DFT results

formula; space group; system; functional; remark; result
MnNi2Al4; No. 166; Zn_{Ni} center, 1 out of 8; HISS; doubtful: the cells may be in different spin or electronic states, so their differences needn't come from the stated change; "density of states N(E) averaged over approximately E_F ± 0.4 eV 0.205 states/eV per atom; electron spin polarization in an energy window around E_F 7.35 %; total spin magnetic moment of the cell 12.39 Bohr magnetons"
211 MAX phase Ta2AlC; -; Cu_{Al} center, 1 out of 8; HSE06; -; density of states N(E) averaged over approximately E_F ± 0.4 eV 0.274 states/eV per atom
CsPd2F5; No. 15; -; rev-vdW-DF2; -; density of states N(E) averaged over approximately E_F ± 0.4 eV 0.531 states/eV per atom
A15 Ti3Ir; -; Mg_{Ir} center, 1 out of 8; HSE06; -; density of states N(E) averaged over approximately E_F ± 0.4 eV 0.896 states/eV per atom
Cu6GaO8; No. 139; Ni_{Cu} center, 1 out of 12; r2SCAN+rVV10; -; density of states N(E) averaged over approximately E_F ± 0.4 eV 0.428 states/eV per atom
BaSrPtZn; No. 160; -; r²SCAN; -; density of states N(E) averaged over approximately E_F ± 0.4 eV 0.699 states/eV per atom
MnFeRh4Al2; No. 123; Ag_{Rh} center, 1 out of 16; LDA; -; "density of states N(E) averaged over approximately E_F ± 0.4 eV 0.656 states/eV per atom; electron spin polarization in an energy window around E_F -28.38 %; total spin magnetic moment of the cell 33.7 Bohr magnetons; max. atomic spin moment m_s 3.505 Bohr magnetons"
TiP-type zirconium monophosphide; -; S_{P} center (site 1 of 2), 1 out of 16; WC; -; density of states N(E) averaged over approximately E_F ± 0.4 eV 0.323 states/eV per atom
LaGeI; No. 164; Ge_{i}^0 center, 24-atom host supercell; rev-vdW-DF2; -; density of states N(E) averaged over approximately E_F ± 0.4 eV 0.297 states/eV per atom
LaRhNiGa2; No. 129; V_{Ga}^0 center (5-fold site), 30-atom host supercell; HSE06; -; density of states N(E) averaged over approximately E_F ± 0.4 eV 0.421 states/eV per atom
TiTa5Al2C4; No. 164; V_{C}^0 center (next to 3 Ta and 3 Ti), 48-atom host supercell; HSE06; -; density of states N(E) averaged over approximately E_F ± 0.4 eV 0.187 states/eV per atom
BaNi4Au8; I4/mmm; neutral Ni-on-Au antisite (10-fold site), 26-atom cell; PBEsol; doubtful: it relaxed to a cell whose proportions differ from the given one's by over 8%; density of states N(E) averaged over approximately E_F ± 0.4 eV 0.922 states/eV per atom